Calculated properties

r2SCAN predicts that ordered MgZr0.5Ti0.5O3 [R3] has an electron effective mass of 4.71 m₀. HSE06 predicts that Cd4ZnSe5 [I-4] (-3.6% biaxial strain in the (001) plane) has a theoretical energy gap of 1.57 eV. PBEsol gives W3NbAl2N2 [P3m1] a reflectivity at 589 nm of 49.91 %, a 589 nm refractive index of 4.166, a 193 nm refractive index of 2.105 and an optical constant k at λ = 193 nm of 2.597. PBEsol gives LiY2RuO6 [C2/m] (at 10 GPa) a net magnetic moment μ of 0.30 μ_B/atom. v2-sregTM predicts that FeAl [R-3m] (remark: not the ground state) has a net magnetic moment μ of 1.06 μ_B/atom. PBEsol predicts that W4N3 [Cmmm] has a density of electronic states g(E) within roughly 0.2 eV on either side of the Fermi level of 0.393 states/eV per atom. HISS gives MnAu5 [Cmmm] a density of electronic states g(E) within roughly 0.2 eV on either side of the Fermi level of 0.255 states/eV per atom, a spin polarization P close to the Fermi level of -12.62 % and a largest single-site spin moment (m_max) of 4.681 Bohr magnetons. r2SCAN gives BaAgSeF [P4/nmm] a heat of formation of -2.29 eV atom⁻¹.